amorphous SiO2 film surface with an areal OH density of 4.1/nm², reaction O-H* + Ru(acac)2(CO)2 → O-Ru(acac)(CO)2* + Hacac (Ru(acac)2(CO)2 = bis(acetylacetonato)dicarbonylruthenium) at a full inhibitor layer of (dimethylamino)trimethylsilane (bound by SiMe3(NMe2) + H* → SiC3H9* + C2H7N; 2.8 per nm²), less one molecule per cell,, lateral cell area 1.45 nm², under 10 Pa of gas
functional: transition-state theory on rev-vdW-DF2//r²SCAN+rVV10
remark: not checked against measurements; crowded by its periodic images; from a constrained structure, not a true saddle; one patch of a glass that a learned potential made; the slab has a lower form; the top may be a constrained point on the way into the layer; with estimated vibrations
log10 of the site-normalized net reaction rate in s⁻¹ at 150 °C, with competing channels neglected: -10.2
log10 of the site-normalized net reaction rate in s⁻¹ at 250 °C, with competing channels neglected: -9.0
log10 of the site-normalized net reaction rate in s⁻¹ at 350 °C, with competing channels neglected: -8.2

amorphous HfO2 film surface with an areal OH density of 6.7/nm², reaction [C2H3O2]* + HfCp(OMe)3 → OMe* + [C2H3O2]Hf(C5H5)(OMe)2* (HfCp(OMe)3 = (cyclopentadienyl)trimethoxohafnium) at a full inhibitor layer of acetic acid (bound by AcOH + OH* → C2H3O2* + H2O; 6.7 per nm²), less one molecule per cell,, lateral cell area 1.19 nm², under 10 Pa of gas
functional: transition-state theory on HSE06-D3(BJ)//r²SCAN+rVV10
remark: not checked against measurements; a higher saddle may lie on the way; an unconfirmed saddle; one patch of a glass that a learned potential made; with estimated vibrations
log10 of the site-normalized net reaction rate in s⁻¹ at 150 °C, with competing channels neglected: -13.9
log10 of the site-normalized net reaction rate in s⁻¹ at 250 °C, with competing channels neglected: -12.7
log10 of the site-normalized net reaction rate in s⁻¹ at 350 °C, with competing channels neglected: -11.9

Ru (0001), bare, reaction RuO4 → RuO3* + O* at a full inhibitor layer of 1-hexyne (bound by BuCCH → C6H9* + ½ H2; 6.3 per nm²), less one molecule per cell,, lateral cell area 1.57 nm², under 10 Pa of gas
functional: transition-state theory on rev-vdW-DF2//r²SCAN+rVV10
remark: not checked against measurements; a structure isn't fully relaxed; from a constrained structure, not a true saddle; the adsorbed precursor is ionized, so this holds only at about one per cell; the inhibitors move aside, over an unknown barrier; the top may be a constrained point on the way into the layer; with estimated vibrations
log10 of the site-normalized net reaction rate in s⁻¹ at 150 °C, with competing channels neglected: 2.3
log10 of the site-normalized net reaction rate in s⁻¹ at 250 °C, with competing channels neglected: 1.9
log10 of the site-normalized net reaction rate in s⁻¹ at 350 °C, with competing channels neglected: 1.4

Cu (111), bare, reaction AlH3(NMe3) → AlH3* + NMe3* (AlH3(NMe3) = trihydrido(trimethylamine)aluminium) at a full inhibitor layer of butanethiol (bound by BuSH → C4H9S* + ½ H2; 6.1 per nm²), lateral cell area 1.48 nm², under 10 Pa of gas
functional: transition-state theory on rev-vdW-DF2//r²SCAN+rVV10
remark: not checked against measurements; a by-product's leaving isn't counted; a higher saddle may lie on the way; an unconfirmed saddle; includes a rearrangement of the surface; other bonds change too; the inhibitors move aside, over an unknown barrier; with estimated vibrations
log10 of the site-normalized net reaction rate in s⁻¹ at 150 °C, with competing channels neglected: -26.3
log10 of the site-normalized net reaction rate in s⁻¹ at 250 °C, with competing channels neglected: -21.3
log10 of the site-normalized net reaction rate in s⁻¹ at 350 °C, with competing channels neglected: -17.9

W (110), bare, reaction C2H5S* → C2H4 + SH* at a full inhibitor layer of diethyl disulfide (bound by Et2S2 → 2 C2H5S*; 2.7 per nm²), in-plane cell area 1.48 nm²
functional: transition-state theory on optB88-vdW//r²SCAN+rVV10
remark: r2SCAN+rVV10 missed its lab check on layers' densities and losses; the loss may only thin the layer; the product isn't quite the equation's; with estimated vibrations
log10 of the site-normalized net reaction rate in s⁻¹ at 150 °C, with competing channels neglected: -12.8
log10 of the site-normalized net reaction rate in s⁻¹ at 250 °C, with competing channels neglected: -7.8
log10 of the site-normalized net reaction rate in s⁻¹ at 350 °C, with competing channels neglected: -4.5
log10 of the site-normalized net reaction rate in s⁻¹ at 450 °C, with competing channels neglected: -2.0

TiN(111) with θ(O) = 1 at the next N sites and θ(H) = 1/3 on top of the O, reaction O-H* + Ru(tmm)(CO)3 → O-Ru(CO)3(tmm·H)* (Ru(tmm)(CO)3 = tricarbonyl(trimethylenemethane)ruthenium) at a full inhibitor layer of 3-hexyne (bound by hexyne + H* → C6H11*; 3.1 per nm²), lateral cell area 1.62 nm², under 10 Pa of gas
functional: transition-state theory on r²SCAN+rVV10
remark: not checked against measurements; a structure isn't fully relaxed; from a constrained structure, not a true saddle; other bonds change too; the final products' energy is unknown; with estimated vibrations
log10 of the site-normalized net reaction rate in s⁻¹ at 150 °C, with competing channels neglected: -34.5
log10 of the site-normalized net reaction rate in s⁻¹ at 250 °C, with competing channels neglected: -28.0
log10 of the site-normalized net reaction rate in s⁻¹ at 350 °C, with competing channels neglected: -23.5

amorphous Si3N4 surface with 4.3 NH2 nm⁻² and 4.3 NH nm⁻², reaction [C6H5O]* + HfCl4 → Cl* + [C6H5O]HfCl3 at a full inhibitor layer of phenol (bound by phenol → C6H5O* + H*; 1.7 per nm²), less one molecule per cell,, lateral cell area 1.16 nm², under 10 Pa of gas
functional: transition-state theory on r²SCAN+rVV10
remark: not checked against measurements; an unconfirmed saddle; its edge-sharing tetrahedra may be unusually reactive; one patch of a glass that a learned potential made; the slab has a lower form; with estimated vibrations
log10 of the site-normalized net reaction rate in s⁻¹ at 150 °C, with competing channels neglected: -14.2
log10 of the site-normalized net reaction rate in s⁻¹ at 250 °C, with competing channels neglected: -9.0
log10 of the site-normalized net reaction rate in s⁻¹ at 350 °C, with competing channels neglected: -5.5

Co native oxide surface model: wurtzite CoO(0001), 5.7 OH/nm², all bridging, reaction O-H* + MoO2Cl2 → O-MoO2Cl* + HCl at a full inhibitor layer of butanethiol (bound by BuSH + OH* → C4H9S* + H2O; 5.7 per nm²), less one molecule per cell,, lateral cell area 1.40 nm², under 10 Pa of gas
functional: transition-state theory on r²SCAN+rVV10
remark: not checked against measurements; from a constrained structure, not a true saddle; its electronic state is in doubt; the top may be a constrained point on the way into the layer; with estimated vibrations
log10 of the site-normalized net reaction rate in s⁻¹ at 250 °C, with competing channels neglected: 1.7
log10 of the site-normalized net reaction rate in s⁻¹ at 400 °C, with competing channels neglected: 1.2
log10 of the site-normalized net reaction rate in s⁻¹ at 550 °C, with competing channels neglected: 0.9